{"compound": "NbTiAl10", "space_group": "P312", "system": "Sn substituting for Al (site 2 of 5), 1 in 30", "method": "LDA", "remark": "doubtful: it includes the strain energy of another functional's geometry", "energy of substitution [eV]": 0.44}
{"compound": "NbWS3Te", "space_group": "P3m1", "system": "Se replacing S (site 1 of 3), 1 of 12 replaced", "method": "PBEsol", "remark": "doubtful: it includes the strain energy of another functional's geometry", "energy of substitution [eV]": 0.67}
{"compound": "Ni3Fe", "space_group": "I4/mmm", "system": "Mn substituting for Fe, 1 in 8", "method": "PBE", "energy of substitution [eV]": -0.02}
{"compound": "ordered Mg0.5Zn0.5O", "space_group": "R-3m", "system": "F replacing O, 1 of 14 replaced", "method": "WC", "remark": "doubtful: it includes the strain energy of another functional's geometry", "energy of substitution [eV]": 1.16}
{"compound": "Ta2TiC3", "space_group": "P-3m1", "system": "S replacing C (next to 6 Ta), 1 of 12 replaced", "method": "MACE-MPA-0 (machine-learned potential)", "energy of substitution [eV]": 1.36}
{"compound": "BiSb3S2Te4", "space_group": "Cm", "system": "In replacing Sb (site 3 of 3), 1 of 9 replaced", "method": "PBE+D3(BJ)", "remark": "doubtful", "energy of substitution [eV]": -0.48}
{"compound": "PdCd3", "space_group": "Pm-3m", "system": "Co replacing Pd, 1 of 8 replaced", "method": "PBEsol", "energy of substitution [eV]": 1.85}
{"compound": "ordered Zr0.5Ti0.5SeS", "space_group": "P3m1", "system": "I replacing S (site 3 of 4), 1 of 12 replaced", "method": "SevenNet-0 (machine-learned potential)", "remark": "doubtful: it includes the strain energy of another functional's geometry", "energy of substitution [eV]": 0.14}
{"compound": "HfZrN2", "space_group": "P-6m2", "system": "Sc substituting for Zr, 1 in 9", "method": "SevenNet-0 (machine-learned potential)", "energy of substitution [eV]": -0.66}
{"compound": "ordered W0.75Mo0.25SeTe", "space_group": "Pm", "system": "Cl replacing Te (site 3 of 4), 1 of 8 replaced", "method": "LDA", "remark": "doubtful: it includes the strain energy of another functional's geometry", "energy of substitution [eV]": -0.87}
{"compound": "Ni3S4", "space_group": "I41/amd", "system": "Mg replacing Ni (6-fold site), 1 of 12 replaced", "method": "PET-OMat-S (machine-learned potential)", "energy of substitution [eV]": -0.51}
{"compound": "ordered HfS0.5Se0.5Te", "space_group": "P3m1", "system": "I replacing S, 1 of 4 replaced", "method": "PBE+D3(BJ)", "energy of substitution [eV]": 0.56}